| compound | space group | system | functional | remark | result |
|---|---|---|---|---|---|
| bare anatase TiO2(101) | - | surface Ti atom (bonded to H and 5 O; 0.7 Å below the adsorbate-free surface's top heavy atom) beside the adsorbed product of the step SiH3* → SiH2* + H* (earlier: SiH3(NiPr2) dissociates at its bond to NiPr2), coverage 0.86 per nm² | r2SCAN on r2SCAN+rVV10 geometries | the product may have lower forms | initial-state Bader charge of Ti (no core hole) 2.19 e |
| NbN | P-6m2 | interstitial Ti | r²SCAN | - | q_Bader(Ti) 1.22 e; Ti site moment, m(Ti) 0 μB; relaxation volume 26.0 Å3; minimum Ti-N distance 1.91 angstrom; minimum Ti-Nb distance 2.24 angstrom |
| Ta4N3 | I4/mmm, #139 | titanium hopping between interstitial positions, rock-salt (B1) derivative with ordered vacancies | r²SCAN | - | titanium Bader net charge in the minimum-energy state 0.83 e; magnetic moment of Ti in the lowest-energy state 0 μB; ground-state relaxation volume 16.5 Å3; shortest Ti-N distance in the lowest-energy state 2.19 angstrom; shortest Ti-Ta distance in the lowest-energy state 2.31 angstrom |
| pristine α-Al2O3(0001) | - | Ti atom (bonded to 4 Br, and to 3 O of the surface) of intact adsorbed TiBr4, adsorbed at a surface density of 0.73 × 10¹⁴ per cm² | r2SCAN on r2SCAN+rVV10 geometries | partly dissociated, with a bond stretched by over 18% | initial-state Bader charge of Ti (no core hole) 2.06 e |